DFT results

Li₂MgNb₄O₈ (P2/m, No. 10) by DFT (r2SCAN) => modulus of rigidity (G) 116 GPa, Young's modulus 283 GPa
Y3N2Te (P63/mmc) by DFT (r2SCAN) => modulus of rigidity (G) 81 GPa, Young's modulus 198 GPa
Co4Be2GeSi (P4/mmm) by DFT (r2SCAN) => modulus of rigidity (G) 119 GPa, Young's modulus 303 GPa
B₂BeN₄Si (I4̄, No. 82) by DFT (r2SCAN) => modulus of rigidity (G) 266 GPa, Young's modulus 621 GPa
ZrN (zirconium nitride) (P3̄m1, No. 164) by DFT-PBEsol => modulus of rigidity (G) 158 GPa, Young's modulus 396 GPa; vs experiment: ZrN (fcc, Fm-3m): Young's modulus 510 GPa; ZrN (rock salt, Fm-3m): shear modulus 153 GPa (average shear modulus)
Ba5Bi6O18 (P1) by DFT (r2SCAN) => modulus of rigidity (G) 52 GPa, Young's modulus 131 GPa
CuTa₂O₆ (copper(II) tantalate) (P2₁/c, No. 14) by DFT (r2SCAN) => modulus of rigidity (G) 64 GPa, Young's modulus 163 GPa
C15 Cu₂Mg by DFT-PBEsol => modulus of rigidity (G) 37 GPa, Young's modulus 98 GPa; vs experiment: shear modulus 36 GPa (Voigt average from measured stiffnesses)
Cd₂P₂SeSn (I4̄m2, No. 119) by DFT (r2SCAN) => modulus of rigidity (G) 24 GPa, Young's modulus 63 GPa
CoK₂O₃ (Cmcm, No. 63) by r2SCAN+U => modulus of rigidity (G) 18 GPa, Young's modulus 48 GPa
MnNbS₆Ta₂ (P1̄, No. 2) by DFT (r2SCAN) => modulus of rigidity (G) 46 GPa, Young's modulus 111 GPa
In₂O₄Th (P4/mmm, No. 123) by DFT (r2SCAN) => modulus of rigidity (G) 47 GPa, Young's modulus 125 GPa
IrRhSb₆ (C2/m, No. 12) by DFT (r2SCAN) => modulus of rigidity (G) 64 GPa, Young's modulus 159 GPa
AgInTe₄Zn₂ (I4̄, No. 82) by r2SCAN+rVV10 => modulus of rigidity (G) 19 GPa, Young's modulus 50 GPa
NiSi₂Yb (Cmcm, No. 63) by DFT (r2SCAN) => modulus of rigidity (G) 65 GPa, Young's modulus 165 GPa
Zr3B4C (R-3m) by DFT-PBEsol => modulus of rigidity (G) 220 GPa, Young's modulus 509 GPa
CoCuO₂ delafossite by DFT (r2SCAN) => modulus of rigidity (G) 78 GPa, Young's modulus 207 GPa
B₄CP₄Si (R3m, No. 160) by DFT (r2SCAN) => modulus of rigidity (G) 173 GPa, Young's modulus 392 GPa
CeN₂Ti (Pmmn, No. 59) by DFT (r2SCAN) => modulus of rigidity (G) 108 GPa, Young's modulus 265 GPa
BiGa₂O₄ (I4₁/amd, No. 141) by DFT (r2SCAN) => modulus of rigidity (G) 34 GPa, Young's modulus 91 GPa
In4GaN5 (Cmc21) by DFT (r2SCAN) => modulus of rigidity (G) 65 GPa, Young's modulus 170 GPa
Ga₄Pt₂Sc (P6₃/mmc, No. 194) by DFT (r2SCAN) => modulus of rigidity (G) 29 GPa, Young's modulus 81 GPa
spinel nickel germanate by DFT (r2SCAN) => modulus of rigidity (G) 89 GPa, Young's modulus 233 GPa
Na₂NiO₄Pb (P4₁22, No. 91) by r2SCAN+U => modulus of rigidity (G) 66 GPa, Young's modulus 166 GPa
C₃Hf₄ (R3̄m, No. 166), NSP calculation by DFT (r2SCAN) => modulus of rigidity (G) 94.6 GPa, Young's modulus 243 GPa
Al₈Ba₄O₁₅ (P6₃22, No. 182) by DFT (r2SCAN) => modulus of rigidity (G) 48 GPa, Young's modulus 122 GPa
Li4CuZnSi2 (P-4m2) by DFT-PBEsol => modulus of rigidity (G) 55 GPa, Young's modulus 131 GPa
CdCuS₄SiTl (P3₁, No. 144) by DFT (r2SCAN) => modulus of rigidity (G) 25 GPa, Young's modulus 65 GPa
CN₂NbTi₂ (P6₃mc, No. 186) by DFT (r2SCAN) => modulus of rigidity (G) 186 GPa, Young's modulus 461 GPa
Ag₂ZnI₄ (silver tetraiodozincate) (I4̄, No. 82) by r2SCAN+rVV10 => modulus of rigidity (G) 7 GPa, Young's modulus 19 GPa
cotunnite-type zirconium dioxide (Pnma, No. 62) by DFT (r2SCAN) => modulus of rigidity (G) 99 GPa, Young's modulus 261 GPa; vs experiment: ZrO2 (monoclinic, P21/c): shear modulus 97 GPa (polycrystal, extrapolated to zero porosity); ZrO2 (phase not stated): Young's modulus 210 GPa (ceramic, sintered)
tetragonal O₅PV₂ by r2SCAN+U => modulus of rigidity (G) 93 GPa, Young's modulus 236 GPa